Compound & System & Method & Remark & Result \\
\hline
bare W(110) & MoO2Br2 adsorbed, 1.13 nm² cell & transition-state theory on rev-vdW-DF2//r2SCAN+rVV10 & this method missed its lab check on desorption; a lower, reacted state exists & Arrhenius activation energy of molecular desorption (250 °C) 4.93 eV; log10 of the rate constant of molecular desorption in s⁻¹ (150 °C) -40.3; log10 of the rate constant of molecular desorption in s⁻¹ (250 °C) -29.1; log10 of the rate constant of molecular desorption in s⁻¹ (350 °C) -21.5; log10 of the rate constant of molecular desorption in s⁻¹ (450 °C) -16.0 \\
methylated amorphous SiO2 (a model of SiOCH), with 2.8 Si-CH3 and 1.4 OH per nm² & Co(CO)3(NO) adsorbed on a full inhibitor layer of (dimethylamino)trimethylsilane (bound by SiMe3(NMe2) + H* → SiC3H9* + C2H7N; 0.7 per nm²), 1.45 nm² cell & transition-state theory on optB88-vdW//r2SCAN+rVV10 & not checked against measurements; one patch of a glass that a learned potential made; the slab may have a lower form; with estimated vibrations & Arrhenius activation energy of molecular desorption (250 °C) 0.62 eV; log10 of the rate constant of molecular desorption in s⁻¹ (150 °C) 9.4; log10 of the rate constant of molecular desorption in s⁻¹ (250 °C) 10.8; log10 of the rate constant of molecular desorption in s⁻¹ (350 °C) 11.7 \\
pristine Cu(111) & tricarbonyl(trimethylenemethane)ruthenium adsorbed on a full inhibitor layer of HCOOH (bound by HCOOH → CHO2* + ½ H2; 6.7 per nm²), less one molecule per cell,, surface cell area 1.48 nm² & transition-state theory on optB88-vdW//r2SCAN+rVV10 & not checked against measurements; with estimated vibrations & Arrhenius activation energy of molecular desorption (250 °C) 0.77 eV; log10 of the rate constant of molecular desorption in s⁻¹ (150 °C) 8.3; log10 of the rate constant of molecular desorption in s⁻¹ (250 °C) 10.1; log10 of the rate constant of molecular desorption in s⁻¹ (350 °C) 11.3 \\
pristine Ru(0001) & H2O adsorbed on a full inhibitor layer of 2,2,6,6-tetramethyl-3,5-heptanedione (enol) (bound by Hthd → C11H19O2* + ½ H2; 1.9 per nm²), surface cell area 1.57 nm² & transition-state theory on optB88-vdW//r2SCAN+rVV10 & r2SCAN+rVV10 missed its lab check on layers' densities and losses; the reference surface relaxed to a lower form & Arrhenius activation energy of molecular desorption (250 °C) 1.13 eV; log10 of the rate constant of molecular desorption in s⁻¹ (150 °C) 3.5; log10 of the rate constant of molecular desorption in s⁻¹ (250 °C) 6.1; log10 of the rate constant of molecular desorption in s⁻¹ (350 °C) 7.8; log10 of the rate constant of molecular desorption in s⁻¹ (450 °C) 9.1 \\
amorphous HfO2 with 6.7 OH/nm² & (cyclopentadienyl)trimethoxohafnium adsorbed on a full inhibitor layer of butanethiol (bound by BuSH + OH* → C4H9S* + H2O; 3.3 per nm²), less one molecule per cell,, surface cell area 1.19 nm² & transition-state theory on ωB97M-V//r2SCAN+rVV10 & not checked against measurements; one patch of a glass that a learned potential made; with estimated vibrations & Arrhenius activation energy of molecular desorption (250 °C) 1.72 eV; log10 of the rate constant of molecular desorption in s⁻¹ (150 °C) 1.3; log10 of the rate constant of molecular desorption in s⁻¹ (250 °C) 5.3; log10 of the rate constant of molecular desorption in s⁻¹ (350 °C) 7.9 \\
bare tetragonal W2N(001), of the β-Mo2N type & MoCl5 adsorbed, 1.46 nm² cell & transition-state theory on optB88-vdW//r2SCAN+rVV10 & not checked against measurements; its electronic state is in doubt; the slab has a lower form & Arrhenius activation energy of molecular desorption (250 °C) 7.01 eV; log10 of the rate constant of molecular desorption in s⁻¹ (150 °C) -63.8; log10 of the rate constant of molecular desorption in s⁻¹ (250 °C) -47.9; log10 of the rate constant of molecular desorption in s⁻¹ (350 °C) -37.0; log10 of the rate constant of molecular desorption in s⁻¹ (450 °C) -29.2 \\
bare CoSi2(111), ending in a Si-Co-Si trilayer & tricarbonyl(trimethylenemethane)ruthenium adsorbed, 1.10 nm² cell & transition-state theory on optB88-vdW//r2SCAN+rVV10 & not checked against measurements; a lower, reacted state exists; includes a rearrangement of the surface; the adsorbed molecule has a nearly broken bond & Arrhenius activation energy of molecular desorption (250 °C) 2.28 eV; log10 of the rate constant of molecular desorption in s⁻¹ (150 °C) -6.9; log10 of the rate constant of molecular desorption in s⁻¹ (250 °C) -1.7; log10 of the rate constant of molecular desorption in s⁻¹ (350 °C) 1.9; log10 of the rate constant of molecular desorption in s⁻¹ (450 °C) 4.4 \\
amorphous MoO3 surface bearing 4.1 OH groups per square nanometer, a model of the native oxide on Mo metal & MoCl5 adsorbed on a full inhibitor layer of (dimethylamino)trimethylsilane (bound by SiMe3(NMe2) + H* → SiC3H9* + C2H7N; 2.7 per nm²), less one molecule per cell,, surface cell area 1.46 nm² & transition-state theory on HSE06-D3(BJ)//r2SCAN+rVV10 & not checked against measurements; one patch of a glass that a learned potential made; with estimated vibrations & Arrhenius activation energy of molecular desorption (400 °C) 1.11 eV; log10 of the rate constant of molecular desorption in s⁻¹ (250 °C) 6.6; log10 of the rate constant of molecular desorption in s⁻¹ (400 °C) 9.0; log10 of the rate constant of molecular desorption in s⁻¹ (550 °C) 10.5 \\
model Ru native oxide: disordered RuO2 overlayer on Ru(0001), 3.8 OH per nm² & HfCl4 adsorbed on a full inhibitor layer of butanethiol (bound by BuSH + OH* → C4H9S* + H2O; 3.8 per nm²), surface cell area 1.57 nm² & transition-state theory on rev-vdW-DF2//r2SCAN+rVV10 & not checked against measurements; its electronic state is in doubt; one patch of a glass that a learned potential made; with estimated vibrations & Arrhenius activation energy of molecular desorption (250 °C) 0.98 eV; log10 of the rate constant of molecular desorption in s⁻¹ (150 °C) 7.1; log10 of the rate constant of molecular desorption in s⁻¹ (250 °C) 9.3; log10 of the rate constant of molecular desorption in s⁻¹ (350 °C) 10.8 \\
amorphous Al2O3 bearing 7.2 fluorine atoms per square nanometer & MoCl5 adsorbed, surface cell area 1.11 nm² & transition-state theory on r2SCAN+rVV10 & not checked against measurements; includes a rearrangement of the surface; one patch of a glass that a learned potential made; the adsorbed molecule has a nearly broken bond; the slab has a lower form & Arrhenius activation energy of molecular desorption (250 °C) 1.50 eV; log10 of the prefactor of molecular desorption in s⁻¹ (250 °C) 17.7; log10 of the rate constant of molecular desorption in s⁻¹ (150 °C) -0.1; log10 of the rate constant of molecular desorption in s⁻¹ (250 °C) 3.3; log10 of the rate constant of molecular desorption in s⁻¹ (350 °C) 5.6; log10 of the rate constant of molecular desorption in s⁻¹ (450 °C) 7.3 \\
OH/H-terminated Si0.5Ge0.5(100) (Si-OH and Ge-H on every dimer, alternating from side to side along the row) & MoF6 adsorbed, surface cell area 1.22 nm² & transition-state theory on rev-vdW-DF2//r2SCAN+rVV10 & not checked against measurements; an electron probably moves on adsorption; one random arrangement of the alloy & Arrhenius activation energy of molecular desorption (250 °C) 0.84 eV; log10 of the rate constant of molecular desorption in s⁻¹ (150 °C) 5.7; log10 of the rate constant of molecular desorption in s⁻¹ (250 °C) 7.6; log10 of the rate constant of molecular desorption in s⁻¹ (350 °C) 8.9; log10 of the rate constant of molecular desorption in s⁻¹ (450 °C) 9.8 \\
clean TiN(100) surface & ZrCl4 adsorbed on a full inhibitor layer of aniline (bound by aniline → C6H6N* + ½ H2; 4.5 per nm²), less one molecule per cell,, surface cell area 1.78 nm² & transition-state theory on rev-vdW-DF2//r2SCAN+rVV10 & not checked against measurements; its electronic state is in doubt; with estimated vibrations & Arrhenius activation energy of molecular desorption (250 °C) 1.17 eV; log10 of the rate constant of molecular desorption in s⁻¹ (150 °C) 4.3; log10 of the rate constant of molecular desorption in s⁻¹ (250 °C) 7.0; log10 of the rate constant of molecular desorption in s⁻¹ (350 °C) 8.8 \\
amorphous Si3N4 with surface densities of 4.3 NH2 and 4.3 NH per nm² & bis(ethylcyclopentadienyl)ruthenium adsorbed on a full inhibitor layer of 1,2-ethanedithiol (bound by ethanedithiol + NH2* → C2H5S2* + NH3; 3.4 per nm²), less one molecule per cell,, surface cell area 1.16 nm² & transition-state theory on rev-vdW-DF2//r2SCAN+rVV10 & not checked against measurements; one patch of a glass that a learned potential made; the reference layer relaxed to a lower form; the slab has a lower form; with estimated vibrations & Arrhenius activation energy of molecular desorption (250 °C) 0.67 eV; log10 of the rate constant of molecular desorption in s⁻¹ (150 °C) 10.2; log10 of the rate constant of molecular desorption in s⁻¹ (250 °C) 11.8; log10 of the rate constant of molecular desorption in s⁻¹ (350 °C) 12.8 \\
bare cubic TaN(100), distorted & MoCl5 adsorbed on a full inhibitor layer of bis(dimethylamino)dimethylsilane (bound by SiMe2(NMe2)2 → SiC4H12N* + C2H6N*; 1.3 per nm²), 1.54 nm² cell & transition-state theory on r2SCAN+rVV10 & not checked against measurements; its electronic state is in doubt; the ideal slab's distortion is peculiar to this cell; with estimated vibrations & Arrhenius activation energy of molecular desorption (400 °C) 5.99 eV; log10 of the prefactor of molecular desorption in s⁻¹ (400 °C) 19.6; log10 of the rate constant of molecular desorption in s⁻¹ (250 °C) -38.1; log10 of the rate constant of molecular desorption in s⁻¹ (400 °C) -25.2; log10 of the rate constant of molecular desorption in s⁻¹ (550 °C) -17.1 \\
bare Co(0001) & bis(ethylcyclopentadienyl)ruthenium adsorbed on a full inhibitor layer of trimethoxy(propyl)silane (bound by Si(nPr)(OMe)3 → SiC6H15O3* + ½ H2; 1.4 per nm²), less one molecule per cell,, 1.47 nm² cell & transition-state theory on r2SCAN+rVV10 & not checked against measurements; with estimated vibrations & Arrhenius activation energy of molecular desorption (250 °C) 1.30 eV; log10 of the prefactor of molecular desorption in s⁻¹ (250 °C) 18.2; log10 of the rate constant of molecular desorption in s⁻¹ (150 °C) 2.7; log10 of the rate constant of molecular desorption in s⁻¹ (250 °C) 5.7; log10 of the rate constant of molecular desorption in s⁻¹ (350 °C) 7.7 \\
hydroxylated monoclinic ZrO2(-111), with 4.5 bridging OH per nm², carrying the product of Ru(chd)(CO)3 → Ru(chd)(CO)2* + CO & H2 adsorbed, surface cell area 1.33 nm² & transition-state theory on ωB97M-V//r2SCAN+rVV10 & not checked against measurements & Arrhenius activation energy of molecular desorption (250 °C) 0.04 eV; log10 of the rate constant of molecular desorption in s⁻¹ (150 °C) 12.6; log10 of the rate constant of molecular desorption in s⁻¹ (250 °C) 12.8; log10 of the rate constant of molecular desorption in s⁻¹ (350 °C) 12.8; log10 of the rate constant of molecular desorption in s⁻¹ (450 °C) 12.8 \\